Calculated properties

crystal & space group & system & experimental value & theory & remark & result \\
\hline
Sc₈Pt₄Cu₂ZnCd & P2/m, No. 10 & - & - & HISS+SOC & doubtful: it includes the strain energy of another functional's geometry & mixing energy relative to Sc₄Pt₂CuZn and Sc₄Pt₂CuCd in the R3̄m structure 0.829 meV/atom \\
intermetallic TiTaW & P3m1, No. 156 & - & - & SevenNet-0 (machine-learned potential) & without LO-TO splitting & highest phonon wavenumber at q = 0 (without LO–TO splitting) 160 1/cm \\
HgGa₄As₄S & R3m, No. 160 & (112̄0)-oriented surface, 4.0 Å film & - & DFT (r2SCAN) & doubtful: the cells may differ in a second way, such as a distortion that only some of them made, so their differences needn't come from the stated change & IP 5.62 eV \\
CdGeBr₄ & C2/m, No. 12 & isolated sheet, 1 layer & - & r²SCAN+rVV10 & - & nearest-neighbor distance averaged over all atoms 2.796 Å; separation of the outermost nuclei along the surface normal 3.210 Å; lattice parameter along the a axis 3.986 Å; lattice parameter b 6.926 Å \\
intermetallic ZnAl₃ & C2/m, No. 12 & - & - & DFT (PBEsol) & without LO-TO splitting & highest phonon wavenumber at q = 0 (without LO–TO splitting) 295 1/cm \\
intermetallic Ag₅Sn & Cmmm, No. 65 & - & - & DFT (PBEsol) & without LO-TO splitting & highest phonon wavenumber at q = 0 (without LO–TO splitting) 158 1/cm \\
ceria (CeO2) & Fm-3m & - & formation enthalpy -1088.7 kJ/mol, or -3.7612 eV/atom (cerianite, 298.15 K) & r²SCAN+D4 & - & ΔH_f -3.77 eV/atom \\
CsCuCdSe2 & Cmme & - & - & DFT (PBEsol) & - & electron effective mass m* 0.25 m_e \\